With r2SCAN, harmonic, we obtain for monoclinic Na2O11Ti5 (C2/m) (element: Na) a r2SCAN frequency of the lowest optical mode at Γ (negative values denote imaginary frequencies) of 50 cm^-1, a highest zone-centre mode frequency from r²SCAN, neglecting LO–TO splitting of 977 cm^-1, a lowest cell-doubling phonon frequency (r2SCAN, negative if imaginary) of 32 cm^-1, a max. imag. phonon freq. (r2SCAN, listed as negative, 0 if none) of 0 cm^-1, a highest r2SCAN phonon frequency of 977 cm^-1 and a mean phonon wavenumber at the r²SCAN level of 365 cm^-1.

Calculations on trigonal As2I3PTe3 (P31m) with r2SCAN meta-GGA yield a CBM effective mass of 0.46 m_0.

Calculations on hexagonal Be2Re (P63/mmc) with r2SCAN meta-GGA yield a V/N of 10 A^3/atom.

Calculations on orthorhombic Ca2Cu (Pnma) with r2SCAN+rVV10 yield a total solar absorptance of a smooth, flat surface of 26 %, a −Re(ε)/Im(ε) at a wavelength of 633 nm of 1.71, a 633 nm reflectivity of 75 %, a T_vis (daylight, 10 nm thick film) of 57 %, a difference in %R between polarizations (λ = 633 nm) of 4 points and a mean imaginary relative permittivity ε″ due to interband transitions in the 800–2500 nm range of 32.2.

With r2SCAN+rVV10, we obtain for Pr2Rh2Cd (P4/mbm) (remark: 4f levels left out) a computed band gap of 0.0 eV.

With r2SCAN meta-GGA, we obtain for monoclinic As2Nb (C2/m) a magnetic moment of 0.0 μB per atom.

With r2SCAN meta-GGA, we obtain for LiBrF2 (C2) a V/N of 16 A^3/atom.

Calculations on beta-SnSe (Cmcm) with rev-vdW-DF2 yield a mass density of 6.13 g/cm^3 and a ΔE vs. competing phases of 10 meV per atom. In the lab, SnSe (orthorhombic, Pnma) shows a density of 6.179 g/cm³ (300 K).